Formula; Space group; Theory; Result
K2MgCuH5; Cmc2_1; DFT-r2SCAN; "electron m* (∥ a) 0.61 m_e; b-axis electron effective mass 1.2 m_e; c-axis electron effective mass 2.2 m_e"
MgNiSnO4; Imma; r²SCAN+U; "b-axis electron effective mass 0.32 m_e; c-axis electron effective mass 0.33 m_e; electron m* (∥ a) 0.36 m_e"
Cs3Re2NCl10; I4/mmm; r²SCAN+rVV10; "ab-plane effective electron mass 9.9 m_e; c-axis electron effective mass 2.5 m_e"
Na2HoYSe4; P2/m; r²SCAN+rVV10; "electron effective mass at 5° from c* 0.69 m_e; electron mass transverse to that direction 0.47 m_e"
Sr2YVO6; C2/m; DFT-r2SCAN; "b-axis electron effective mass 0.91 m_e; electron effective mass m_e* at 4° from c 1.0 m_e; electron effective mass m* along a direction tilted 4° from the reciprocal axis a* 2.3 m_e"
CuZnGaSe3; Cm; DFT-r2SCAN; "b-axis electron effective mass 0.091 m_e; electron effective mass m_e* at 2° from c 0.11 m_e; electron effective mass m* along a direction tilted 2° from the reciprocal axis a* 0.12 m_e"
KLiPuSe3; Cmcm; r²SCAN+rVV10; "c-axis electron effective mass 2.7 m_e; electron m* (∥ a) 7.8 m_e"
NaPuSn2Te4; P2/m; r²SCAN+rVV10; "b-axis electron effective mass 6.5 m_e; effective electron mass at 10° to the [101] direction 9.2 m_e; effective electron mass at 12° to the [10−1] direction 30 m_e"
SrYCuTe3; Pnma; r²SCAN+rVV10; "b-axis electron effective mass 0.29 m_e; c-axis electron effective mass 0.90 m_e; electron m* (∥ a) 0.97 m_e"
KZn(HPO4)(H2PO4)·H2O; P-1; DFT-r2SCAN; "effective electron mass at 24° to the [1−11] direction 0.50 m_e; electron effective mass m_e* at 11° from c 0.54 m_e; effective electron mass at 13° to the [110] direction 0.58 m_e"
Ba2PtSe; R-3m; r²SCAN+rVV10; "ab-plane effective electron mass 0.39 m_e; c-axis electron effective mass 0.34 m_e"
TeSe2; P-3m1; r²SCAN+rVV10; "ab-plane effective electron mass 0.098 m_e; c-axis electron effective mass 0.10 m_e"